Computed values

OH/H-terminated Si$_{0.5}$Ge$_{0.5}$(100) (OH on Si and H on Ge in each dimer, alternating sides of the row), etch step (*Ge)(*GeH)(*Si)Si(OH) + H2O(g) + H2O(g) → (*Ge)(*Si)Si(OH)2 + *GeH2 + H2O(g) (H2O breaking the Si-Ge dimer bond, with a second H2O as the proton's relay), at the Si that starts bonded to O at 1.66, Si at 2.36, Ge at 2.40 and Ge at 2.46 Å, whose 2.46 Å bond breaks, 1.22 nm² cell / r2SCAN+rVV10 (remark: this method missed its lab check on barriers; a higher saddle may lie on the way; one random arrangement of the alloy) / E$_a$ (from the adsorbed state): 1.04 eV / transition-state energy relative to the separated reactants: -0.26 eV / E$_a$,rev (from adsorbed products): 1.48 eV
fluorinated β-Ga2O3(010), with 11.6 F per nm², ligand transfer F* + AlCl(CH3)2 → CH3* + AlFCl(CH3), which hands CH3 to a top Ga atom (originally bonded to 3 F and 2 O), 1.37 nm² cell / ωB97M-V//r2SCAN+rVV10 (remark: r2SCAN+rVV10 missed its lab check on barriers; a higher saddle may lie on the way; the saddle covers only a later part of the step; the saddle may be that of another motion; the surface is metastable, as it has a lower form) / transition-state energy relative to the initial state of the path: 0.11 eV / transition-state energy relative to the separated reactants: -2.49 eV / max_(i<j) (E$_j$ − E$_i$) along the reaction path, including desorption: 1.81 eV
adsorbate-free GaAs(110), reaction HfCl4 → HfCl3* + Cl* (dissociative adsorption), 1.35 nm² cell / rev-vdW-DF2//r2SCAN+rVV10 (remark: r2SCAN+rVV10 missed its lab check on barriers) / E$_a$ from the adsorbed state: 0.42 eV / transition-state energy relative to the separated reactants: -0.46 eV / reverse barrier from an intermediate: 0.31 eV / E$_a$,overall (largest energy increase from any state to a later one): 0.42 eV
methyl-functionalized amorphous SiO$_2$ (model of SiOCH) with 2.8 Si-CH$_3$/nm² and 1.4 OH/nm², reaction C3H9Si* + NH3 → C3H11NSi + H* at a full inhibitor layer of (dimethylamino)trimethylsilane (bound by SiMe3(NMe2) + H* → SiC3H9* + C2H7N; 0.7 per nm²), 1.45 nm² cell / HSE06-D3(BJ)//r2SCAN+rVV10 (remark: r2SCAN+rVV10 missed its lab check on layers' densities and losses; one patch of a glass that a learned potential made; the slab may have a lower form) / activation barrier relative to the adsorbed state: 1.47 eV / transition-state energy relative to the separated reactants: 1.10 eV / E(adsorbed products) − E(separated reactants): 0.15 eV / energy of the separated products relative to the separated reactants: 1.10 eV / energy cost of desorbing the volatile by-product: 0.95 eV
amorphous Al$_2$O$_3$ with 7.2 OH/nm², reaction C6H6N* + H2 → aniline + H* at a full inhibitor layer of aniline (bound by aniline + OH* → C6H6N* + H2O; 4.5 per nm²), 1.11 nm² cell / optB88-vdW//r2SCAN+rVV10 (remark: r2SCAN+rVV10 missed its lab check on layers' densities and losses; one patch of a glass that a learned potential made; the slab has a lower form) / activation barrier relative to the adsorbed state: 1.76 eV / transition-state energy relative to the separated reactants: 1.66 eV / E(adsorbed products) − E(separated reactants): 1.01 eV / energy of the separated products relative to the separated reactants: 1.68 eV / energy cost of desorbing the volatile by-product: 0.66 eV
Si(001)-(2×1) with all other surface sites capped by H, reaction SiHCl* → Si* + HCl(g) (elimination from an adsorbed fragment; the group's Cl leaves with one of its own H atoms) bridging the two atoms of one dimer (Si and Si), 2.36 nm² cell / r2SCAN+rVV10 (remark: not checked against measurements) / forward reaction barrier, E$_a$,fwd: 2.63 eV / E$_a$,rev (from adsorbed products): 0.20 eV
β-Si$_3$N$_4$(0001) substrate with reactive-site densities of 6.0 NH$_2$/nm² and 6.0 NH/nm², reaction N-Hf(NMe2)3* + NH3 + NH3 → N-Hf(NH2)(NMe2)2* + HNMe2 + NH3 (co-reactant's ligand exchange; following N-H* + Hf(NMe2)4 → N-Hf(NMe2)3* + HNMe2; the grafted Hf is bonded to one NH and one NH2 of the surface), 1.50 nm² cell / r2SCAN+rVV10 (remark: this method missed its lab check on barriers) / E$_a$ from the adsorbed state: 1.10 eV / transition-state energy relative to the separated reactants: -0.02 eV / E$_a$,rev (from adsorbed products): 0.52 eV / ΔE‡_overall, largest rise from any state to a subsequent one, desorption step included: 1.30 eV
amorphous Ta$_2$O$_5$ with 4.7 OH/nm², reaction Hf(NEtMe)4 → Hf(NEtMe)3* + NEtMe* (Hf(NEtMe)4 = tetrakis(ethylmethylamido)hafnium), 1.27 nm² cell / rev-vdW-DF2//r2SCAN+rVV10 (remark: r2SCAN+rVV10 missed its lab check on barriers; crowded by its periodic images; one patch of a glass that a learned potential made; other bonds change too; the slab has a lower form) / activation barrier relative to the adsorbed state: 0.57 eV
bare TiN(100) slab, reaction hexyne → C6H9* + H* (by C-H scission, with the H going to the surface's N; hexyne = 3-hexyne), 1.16 nm² cell / RPBE//r2SCAN+rVV10 (remark: r2SCAN+rVV10 missed its lab check on barriers) / activation barrier relative to the adsorbed state: 1.23 eV / transition-state energy relative to the separated reactants: 1.56 eV
Ir(111) with 1.0 F/nm² on the terrace, etch step *IrF4 + *F → IrF5(g) (the Ir is an adatom, and takes F from the terrace), 1.02 nm² cell / RPBE//r2SCAN+rVV10 (remark: not checked against measurements; a higher saddle may lie on the way; other bonds change too) / ΔE‡: 0.86 eV / reverse activation barrier relative to the adsorbed products: 0.35 eV
Ru (0001), bare, reaction Si(nPr)(OMe)3 → Si(nPr)(OMe)2* + OMe* (Si(nPr)(OMe)3 = trimethoxy(propyl)silane), 1.01 nm² cell / optB88-vdW//r2SCAN+rVV10 (remark: r2SCAN+rVV10 missed its lab check on barriers) / activation barrier relative to the adsorbed state: 0.22 eV / transition-state energy relative to the separated reactants: -1.35 eV
free sheet of graphene, etch step ClF3(g) → ClF2 (near the surface, with no covalent bond to it) + F (on 1 C), where the ClF2 is held as an anion (ClF3 breaking its Cl-F bond), 1.30 nm² cell / RPBE//r2SCAN+rVV10 (remark: not checked against measurements) / transition-state energy relative to the initial state of the path: 0.35 eV / transition-state energy relative to the separated reactants: 0.30 eV / activation barrier in the reverse direction: 0.40 eV
Rh (111), bare, reaction aniline → C6H6N* + H* (by C-H scission), 0.99 nm² cell / RPBE//r2SCAN+rVV10 (remark: r2SCAN+rVV10 missed its lab check on barriers; its electronic state is in doubt; r2SCAN+rVV10's magnetism here may be an artefact) / activation barrier relative to the adsorbed state: 1.29 eV / transition-state energy relative to the separated reactants: 0.60 eV
Ge(100) (2×1) dimer surface, one SH and one H per dimer, SH on the same-side atom of successive dimers, reaction S-H* + HfCl4 → S-HfCl3* + HCl (first ligand exchange), 1.28 nm² cell / ωB97M-V//r2SCAN+rVV10 (remark: r2SCAN+rVV10 missed its lab check on barriers; no saddle was found) / E$_a$ from the adsorbed state: 1.12 eV / ΔE‡_overall, largest rise from any state to a subsequent one, desorption step included: 1.12 eV
AlN(0001) with every outermost Al atom capped, 75% by NH$_2$ and 25% by NH$_3$, reaction N-H* + MoCl5 → N-MoCl4* + HCl, 1.00 nm² cell / r2SCAN+rVV10 (remark: this method missed its lab check on barriers; a lower path may exist; a proton moves first, over the path's highest saddle; includes a surface proton's move; other bonds change too; the polar slab has an unscreened field) / activation barrier relative to the adsorbed state: 0.69 eV
stepped 4H-SiC(000$\bar{1}$) surface with bilayer steps, H-terminated except at the reaction site, reaction F* + H* → HF(g) (recombinative desorption) at an atom of a step's edge and a top atom bonded to it (Si-F and C-H), 2.62 nm² cell / ωB97M-V//r2SCAN+rVV10 (remark: r2SCAN+rVV10 missed its lab check on barriers; the saddle may be that of another motion) / forward reaction barrier, E$_a$,fwd: 4.21 eV / E$_a$,rev (from adsorbed products): 0.01 eV / ΔE‡_overall, largest rise from any state to a subsequent one, desorption step included: 4.49 eV
amorphous MoO3 with 4.1 OH per nm² (a model of molybdenum's native oxide), carrying the product of O-H* + MoO2Cl2 → O-MoO2Cl* + HCl, reaction MoO2Cl* + H2 → MoHOCl(OH)*, 1.46 nm² cell / rev-vdW-DF2//r2SCAN+rVV10 (remark: not checked against measurements; one patch of a glass that a learned potential made; the precursor's own reaction is doubtful) / activation barrier relative to the adsorbed state: 1.50 eV / transition-state energy relative to the separated reactants: 1.45 eV / E(adsorbed products) − E(separated reactants): 0.27 eV
GaN(10-10), with one OH on each top Ga and one H on each top N, etch step *Ga + *OH + HCl(g) → *Ga-Cl + H2O(g) (HCl turning OH into H2O), 0.99 nm² cell / RPBE//r2SCAN+rVV10 (remark: not checked against measurements; a higher saddle may lie on the way; the saddle covers only a later part of the step) / activation energy barrier with the start of the path taken as zero: 0.31 eV / transition-state energy relative to the separated reactants: 0.08 eV / ΔE$_{overall}$ (maximum of later-state minus earlier-state energy, incl. desorption): 0.31 eV
hexagonal wurtzite ZnO(0001) surface hydroxylated with 5.6 bridge-bonded OH per nm², reaction O-H* + SiH3(NiPr2) → O-SiH3* + HNiPr2 (first ligand exchange), 1.08 nm² cell / r2SCAN+rVV10 (remark: this method missed its lab check on barriers; a barrierless path may exist; other bonds change too; the polar slab has an unscreened field) / E$_a$ from the adsorbed state: 0.30 eV / ΔE‡_overall, largest rise from any state to a subsequent one, desorption step included: 1.35 eV
otherwise H-covered Si(001)-2×1, reaction SiH2Cl2(g) → SiH2Cl* + Cl* (dissociative adsorption; SiH2Cl goes to the Sn atom and Cl to the Si atom) at the two atoms of one dimer (bare Si and bare Sn), 2.36 nm² cell / RPBE//r2SCAN+rVV10 (remark: r2SCAN+rVV10 missed its lab check on barriers; a barrierless path may exist) / E$_a$ from the adsorbed state: 0.44 eV / transition-state energy relative to the separated reactants: 0.55 eV / ΔE‡_rev: 1.62 eV / E$_a$,overall (largest energy increase from any state to a later one): 0.55 eV
Pt(111) with 5.6 Cl/nm² on the terrace, etch step *PtCl2 + *Cl → PtCl3(g) (the Pt is an adatom, and takes Cl from the terrace), 1.07 nm² cell / r2SCAN+rVV10 (remark: not checked against measurements; its electronic state is in doubt) / ΔE‡: 0.49 eV / reverse activation barrier relative to the adsorbed products: 0.51 eV
bare Mo(110), reaction Ru(EtCp)2 → Ru(EtCp)* + EtCp* (Ru(EtCp)2 = bis(ethylcyclopentadienyl)ruthenium), 1.12 nm² cell / optB88-vdW//r2SCAN+rVV10 (remark: r2SCAN+rVV10 missed its lab check on barriers; a higher saddle may lie on the way; crowded by its periodic images; the adsorbed molecule has a nearly broken bond) / activation barrier relative to the adsorbed state: 0.60 eV
HfF4(100), ligand transfer F* + Si(CH3)4 → CH3* + SiF(CH3)3, which hands CH3 to a top Hf atom (originally bonded to 6 F), 1.52 nm² cell / RPBE//r2SCAN+rVV10 (remark: r2SCAN+rVV10 missed its lab check on barriers) / E$_a$ from the adsorbed state: 1.62 eV / transition-state energy relative to the separated reactants: 2.08 eV / reverse activation barrier relative to the adsorbed products: 1.00 eV / max_(i<j) (E$_j$ − E$_i$) along the reaction path, including desorption: 2.08 eV
amorphous Si$_2$N$_2$O with surface concentrations [NH$_2$] = 1.7 nm⁻², [OH] = 3.4 nm⁻² and [NH] = 3.4 nm⁻², etch step (*NH)2(*O)Si(OH) + HF(g) + H2O(g) → (*NH)(*O)SiF(OH) + *NH2 + H2O(g) (HF breaking the Si-N back bond, with H2O as the proton's relay), at the Si that starts bonded to O at 1.62, O at 1.66, N at 1.70 and N at 1.73 Å, whose 1.73 Å bond breaks, 1.18 nm² cell / rev-vdW-DF2//r2SCAN+rVV10 (remark: r2SCAN+rVV10 missed its lab check on barriers; its edge-sharing tetrahedra may be unusually reactive; one patch of a glass that a learned potential made; one site of one small amorphous model; the surface is metastable, as it has a lower form) / E$_a$ (from the adsorbed state): 1.04 eV / transition-state energy relative to the separated reactants: -0.32 eV / E$_a$,rev (from adsorbed products): 1.35 eV